formula	symmetry	system	theory	remark	surface energy [J/m²]
full-Heusler TiMn2Ge	Fm-3m	(110) surface, 8.2 Å film	r2SCAN	doubtful: it includes the strain energy of another functional's geometry	1.46
HfZrCoNi(110) surface	Amm2	7.6 Å thick film	HSE12s	doubtful: it includes the strain energy of another functional's geometry	2.01
TaW2Mo(110) surface	Fm-3m	4.5 Å thick film	HSE03+SOC	doubtful: it includes the strain energy of another functional's geometry	3.25
CaBi2O4(010) surface	Fdd2	8.9 Å thick film	SOGGA	doubtful: it includes the strain energy of another functional's geometry	0.51
Cu7Al(11-20) surface	R-3m	5.2 Å thick film	EAM (force field)	-	1.64
Zr6In2N(111) surface	Fm-3m	5.1 Å thick film	HSE06	doubtful: it includes the strain energy of another functional's geometry	1.66
RbAgO2(100) surface	Cmcm	7.0 Å thick film	r2SCAN+rVV10	-	0.31
UBi2	P4/nmm	(100) surface, 4.4 Å film	PBEsol	not the ground state	0.90
Y5CN4(11-20) surface	R-3m	6.9 Å thick film	HSE06	doubtful: it includes the strain energy of another functional's geometry	2.04
Sc2CrF8	C2/m	(110) surface, 15.3 Å film	N12	doubtful: it includes the strain energy of another functional's geometry	0.47
Pt2Cu3Al2(11-20) surface	R3m	5.5 Å thick film	EAM (force field)	-	1.96
Cs2AgGaCl6(110) surface	Fm-3m	14.3 Å thick film	PBEsol	-	0.19
B3N2As(100) surface	I-4m2	8.5 Å thick film	PET-MAD-S 1.6+D3(BJ) (machine-learned potential)	-	0.61
Zr4CN3	P-3m1	(11-20) surface, 8.0 Å film	r2SCAN+D3(BJ)-ATM	-	2.98
In3Ga2Sn2(100) surface	C2/m	15.3 Å thick film	PBEsol	-	0.50
silver indium ditelluride(010) surface	Pna21	4.5 Å thick film	HSE06	-	0.21
chalcopyrite In0.5Ga0.5As(110) surface	-	12.5 Å thick film	PBEsol+D3(BJ)	doubtful: it includes the strain energy of another functional's geometry	0.88
SrTe2(100) surface	I4/mcm	10.4 Å thick film	r2SCAN	-	0.44
Cu2RhSe4(001) surface	P2/m	17.1 Å thick film	HSE06	doubtful: it includes the strain energy of another functional's geometry	0.41
ScZrPtPd	F-43m	(110) surface, 7.0 Å film	r2SCAN	-	1.30
Mg2Ru2Sn(100) surface	P4/mbm	6.6 Å thick film	rev-vdW-DF2	doubtful: it includes the strain energy of another functional's geometry	1.53
Fr2Tl3I5(010) surface	C2/m	10.1 Å thick film	HSE06	-	0.10
SrAuGa2Sn(100) surface	Imm2	4.4 Å thick film	r2SCAN	-	0.75
MgAgCl3(10-10) surface	P-31m	5.7 Å thick film	PET-OMat-S (machine-learned potential)	-	0.21
MgLa2Co2(100) surface	C2/m	8.7 Å thick film	PET-OMat-S (machine-learned potential)	-	0.73
P4N6O(010) surface	Pnnm	10.3 Å thick film	PBEsol	-	1.13
BaMg2Au(001) surface	Cmcm	12.6 Å thick film	PBEsol	-	0.74
Hf6In2S(111) surface	Fm-3m	15.8 Å thick film	PBEsol	-	2.07
Mg3Y2(110) surface	P4/mmm	10.5 Å thick film	PBEsol	-	0.97
MoFeRhNi(100) surface	I-4m2	9.1 Å thick film	PBEsol	-	2.99
TaW4Mo5	P4/mmm	(101) surface, 12.4 Å film	PBEsol	-	3.83
MnPdGa2(110) surface	P4/mmm	3.9 Å thick film	LDA	doubtful: it includes the strain energy of another functional's geometry	1.71